Simulation summary

With r2SCAN shifted to the HSE06 gap, we obtain for Nd4Si3S12 (R3c) a long-wavelength refractive index of 2.47, a high-frequency relative permittivity of 6.10, a real part of the complex refractive index at 589 nm of 2.60, a zero-frequency electronic birefringence Δn(0) of 0.010, a birefringence at a wavelength of 589 nm of 0.009 and an Abbe value of 15.